{"compound": "4H-SiC", "system": "Ag dopant on a Si site (Ag_Si), Si_h site, net magnetic moment 2 μB when the charge is -1 and 1 μB when it is -2", "method": "HSE06", "remark": "the spin is unsure", "(-1/-2) charge transition level above the VBM [eV]": 2.01, "(-1/-2) charge transition level below the CBM [eV]": 1.13}
{"compound": "ordered Hf0.5Zr0.5O2", "space_group": "Pc, #7", "system": "vacancy–H defect pair (Va_O–H_i), alloy with ordered site occupancies, energetically preferred defect structure taken separately for each charge", "method": "r2SCAN", "remark": "its two charges lie on unlike sites or axes; not checked against measurements", "(-1/-2) charge transition level above the VBM [eV]": 4.30, "pressure coefficient of the (-1/-2) transition level relative to the valence band maximum [meV/GPa]": 9, "pressure dependence of the (-1/-2) level depth below E_C, d(E_C − E_T)/dP [meV/GPa]": 4}
{"compound": "monoclinic HfO2", "system": "As dopant on a Hf site (As_Hf)", "method": "DD-RSH-CAM", "remark": "this method missed its lab check", "(+1/-1) charge transition level above the VBM [eV]": 3.06, "(+1/-1) charge transition level below the CBM [eV]": 3.72}
{"compound": "ZnInGaO4", "space_group": "R3m, #160", "system": "Li dopant on a Ga site (Li_Ga)", "method": "DD-RSH-CAM", "remark": "the carriers may be the host's own; a charge may not be stable; the host's gap may be too wide", "(+2/+1) charge transition level above the VBM [eV]": 1.14, "(+2/+1) charge transition level below the CBM [eV]": 3.32}
{"compound": "α-Si3N4", "system": "Fe in an interstitial position (Fe_i)", "method": "r²SCAN with HSE06 band edges", "remark": "a lower state may be missing; less sure for a partly filled d or f shell; an unsure finite-size correction; the carriers may be the host's own; a charge may not be stable; the host's gap may be too narrow", "(-3/-4) charge transition level above the VBM [eV]": 5.66, "(-3/-4) charge transition level below the CBM [eV]": 0.47}
{"compound": "wurtzite GaN", "space_group": "P63mc, #186", "system": "N antisite on the Ga site (N_Ga), net magnetization 1 μB (q = -1), 2 μB (q = -2)", "method": "HISS", "remark": "the spin is unsure; this method missed its lab check", "(-1/-2) charge transition level above the VBM [eV]": 2.88, "(-1/-2) charge transition level below the CBM [eV]": 1.17}
{"compound": "α-Al2O3", "space_group": "R-3c, #167", "system": "Pd in an interstitial position (Pd_i)", "method": "r²SCAN with HSE06 band edges", "remark": "a lower state may be missing; the guest may have taken a host atom's site; less sure for a partly filled d or f shell; an unsure finite-size correction; the host's gap may be too narrow", "(+4/+3) charge transition level above the VBM [eV]": 1.79, "(+4/+3) charge transition level below the CBM [eV]": 6.32, "(+3/+2) charge transition level above the VBM [eV]": 2.69, "(+3/+2) charge transition level below the CBM [eV]": 5.42}
{"compound": "Y adatom on a freestanding 2H-MoSe2 monolayer", "method": "HSE06", "remark": "the same atoms are lower as another defect; such values missed their lab check", "(+1/0) charge transition level above the VBM [eV]": 1.28, "(+1/0) charge transition level below the CBM [eV]": 0.70, "ε(+1/0) − E_vac [eV]": -4.44}